At the r2SCAN+D3(BJ) level, a neutral vacancy on the S sublattice (V_S) (site 3 of 5) in Hf2SnS5Te (P3m1) (36 atoms per supercell) shows an average outward displacement of the defect's nearest neighbors of 0.024 Å and a largest host-atom relaxation distance of 0.043 Å.
According to HSE06, a neutral vacancy on the Se sublattice (V_Se) (site 2 of 2) in Zn8S4Se3Te (Pmm2) (32 atoms per supercell) has an average outward displacement of the defect's nearest neighbors of -0.178 Å and a largest host-atom relaxation distance of 0.675 Å.
According to r²SCAN, a neutral vacancy on the Cu sublattice (V_Cu) (site 2 of 3) in LaNi6Cu6 (C2/m) (26 atoms per supercell) has an average outward displacement of the defect's nearest neighbors of -0.014 Å and a largest host-atom relaxation distance of 0.255 Å.
At the r²SCAN level, a neutral P-on-Ga antisite defect (P_Ga) (site 2 of 3) in Ga5AlP6 (P-4m2) (48 atoms per supercell) shows an average outward displacement of the defect's nearest neighbors of 0.020 Å and a largest host-atom relaxation distance of 0.050 Å.
At the r²SCAN level, a neutral As-on-In antisite defect (As_In) (site 1 of 5) in In5AlAs4Sb2 (P1) (24 atoms per supercell) shows an average outward displacement of the defect's nearest neighbors of -0.013 Å and a largest host-atom relaxation distance of 0.025 Å.
At the r²SCAN level, a neutral Al-on-Ag antisite (site 3 of 4) in Ag4Al7 (P1) (33-atom cell) shows an average outward displacement of the defect's nearest neighbors of -0.013 Å and a largest host-atom relaxation distance of 0.059 Å.
At the r²SCAN level, a neutral vacancy on the Ag sublattice (V_Ag) (site 3 of 4) in Au4Ag7Sb (C2/m) (36 atoms per supercell) shows an average outward displacement of the defect's nearest neighbors of -0.049 Å and a largest host-atom relaxation distance of 0.177 Å.
According to r²SCAN, a neutral vacancy on the Te sublattice (V_Te) (next to 6 Ge) in Sn2Ge2STe3 (R3m) (32 atoms per supercell) has an average outward displacement of the defect's nearest neighbors of -0.220 Å and a largest host-atom relaxation distance of 0.795 Å.
According to r²SCAN, a neutral Ba-on-In antisite defect (Ba_In) (4-fold site) in BaAuIn3 (I4mm) (25 atoms per supercell) has an average outward displacement of the defect's nearest neighbors of 0.242 Å and a largest host-atom relaxation distance of 0.473 Å.
According to r2SCAN+rVV10, a neutral Se-on-S antisite defect (Se_S) (site 1 of 5) in Mo3S5Se (P3m1) (36 atoms per supercell) has an average outward displacement of the defect's nearest neighbors of 0.029 Å and a largest host-atom relaxation distance of 0.032 Å.
According to r²SCAN, a neutral Cd-on-Zn antisite (site 1 of 5) in Cd2Zn5S6Se (R3m) (42-atom cell) has an average outward displacement of the defect's nearest neighbors of 0.156 Å and a largest host-atom relaxation distance of 0.158 Å.
At the r²SCAN level, a neutral vacancy on the Fe sublattice (V_Fe) (site 2 of 2) in HfFe6Ga6 (Immm) (26 atoms per supercell) shows an average outward displacement of the defect's nearest neighbors of -0.045 Å and a largest host-atom relaxation distance of 0.117 Å.
At the r²SCAN level, a neutral P vacancy (site 3 of 3) in Ga5AlP3Sb3 (Pmm2) (24-atom cell) shows an average outward displacement of the defect's nearest neighbors of -0.076 Å and a largest host-atom relaxation distance of 0.936 Å.
According to r²SCAN, a neutral Cu-on-Sc antisite defect (Cu_Sc) in CaSc2Cu9 (C2/m) (36 atoms per supercell) has an average outward displacement of the defect's nearest neighbors of -0.044 Å and a largest host-atom relaxation distance of 0.189 Å.
At the r²SCAN level, a neutral vacancy on the Fe sublattice (V_Fe) in FePd3Au (C2/c) (30 atoms per supercell) shows an average outward displacement of the defect's nearest neighbors of 0.002 Å and a largest host-atom relaxation distance of 0.057 Å.
At the r²SCAN level, a neutral Ge vacancy (site 4 of 13) in Sn3Ge13 (Cm) (48-atom cell) shows an average outward displacement of the defect's nearest neighbors of -0.532 Å and a largest host-atom relaxation distance of 2.090 Å.
According to r2SCAN+D3(BJ), a neutral Se-on-S antisite defect (Se_S) (site 5 of 6) in HfSn3S6Se2 (P3m1) (36 atoms per supercell) has an average outward displacement of the defect's nearest neighbors of 0.043 Å and a largest host-atom relaxation distance of 0.050 Å.
At the r²SCAN level, a neutral vacancy on the La sublattice (V_La) (next to 4 Br and 2 Cl) in La4Br5Cl (C2/m) (30 atoms per supercell) shows an average outward displacement of the defect's nearest neighbors of -0.080 Å and a largest host-atom relaxation distance of 0.396 Å.
At the r²SCAN level, a neutral vacancy on the Na sublattice (V_Na) (14-fold site) in Na5CuO2Te (P4/mmm) (36 atoms per supercell) shows an average outward displacement of the defect's nearest neighbors of 0.143 Å and a largest host-atom relaxation distance of 0.160 Å.
At the r²SCAN level, a neutral vacancy on the Al sublattice (V_Al) (site 1 of 2) in Sc4Al3N7 (C2/m) (42 atoms per supercell) shows an average outward displacement of the defect's nearest neighbors of 0.159 Å and a largest host-atom relaxation distance of 0.226 Å.
According to r2SCAN+D3(BJ), a neutral Se-on-Sn antisite defect (Se_Sn) (site 1 of 2) in TaSn3Se8 (P-3m1) (36 atoms per supercell) has an average outward displacement of the defect's nearest neighbors of -0.036 Å and a largest host-atom relaxation distance of 0.043 Å.
According to r²SCAN, a neutral Au vacancy in PtAuBi6 (C2/m) (32-atom cell) has an average outward displacement of the defect's nearest neighbors of -0.162 Å and a largest host-atom relaxation distance of 0.203 Å.
According to r²SCAN, a neutral vacancy on the W sublattice (V_W) (next to 5 Mo and 3 W) in W4Mo3 (R3m) (28 atoms per supercell) has an average outward displacement of the defect's nearest neighbors of -0.009 Å and a largest host-atom relaxation distance of 0.034 Å.
At the PBEsol level, a neutral Ba-on-Sr antisite defect (Ba_Sr) (12-fold site) in BaSr8As6 (R-3) (30 atoms per supercell) shows an average outward displacement of the defect's nearest neighbors of 0.032 Å and a largest host-atom relaxation distance of 0.054 Å.
According to r²SCAN, a neutral Al-on-Zn antisite defect (Al_Zn) (site 2 of 3) in ScZn3AlO6 (R3m) (33 atoms per supercell) has an average outward displacement of the defect's nearest neighbors of -0.172 Å and a largest host-atom relaxation distance of 0.229 Å.
According to r²SCAN, a neutral Hf-on-Ru antisite defect (Hf_Ru) in HfCrRuAl (F-43m) (32 atoms per supercell) (remark: doubtful) has an average outward displacement of the defect's nearest neighbors of 0.106 Å and a largest host-atom relaxation distance of 0.117 Å.
According to r²SCAN, a neutral vacancy on the Mg sublattice (V_Mg) (site 2 of 4) in Mg8YZn4 (C2/m) (52 atoms per supercell) has an average outward displacement of the defect's nearest neighbors of -0.021 Å and a largest host-atom relaxation distance of 0.186 Å.
At the r²SCAN level, a neutral Pd vacancy (site 1 of 5) in CrPd14Ga (P4/mmm) (32-atom cell) shows an average outward displacement of the defect's nearest neighbors of -0.038 Å and a largest host-atom relaxation distance of 0.038 Å.
At the PBEsol level, a neutral vacancy on the O sublattice (V_O) (10-fold site) in CaPuO4 (R-3m) (24 atoms per supercell) shows an average outward displacement of the defect's nearest neighbors of -0.105 Å and a largest host-atom relaxation distance of 0.400 Å.
At the r²SCAN level, a neutral Sn-on-Se antisite defect (Sn_Se) (next to 2 In and 2 Sn) in In3Sn3Se8 (R-3m) (28 atoms per supercell) shows an average outward displacement of the defect's nearest neighbors of 0.073 Å and a largest host-atom relaxation distance of 1.159 Å.
At the r2SCAN+rVV10 level, a neutral Pb-on-Br antisite (site 2 of 3) in Pb2SnBr6 (R-3m) (36-atom cell) shows an average outward displacement of the defect's nearest neighbors of -0.021 Å and a largest host-atom relaxation distance of 0.277 Å.
According to r²SCAN, a neutral vacancy on the C sublattice (V_C) in Zr3C2 (R-3m) (35 atoms per supercell) has an average outward displacement of the defect's nearest neighbors of 0.076 Å and a largest host-atom relaxation distance of 0.085 Å.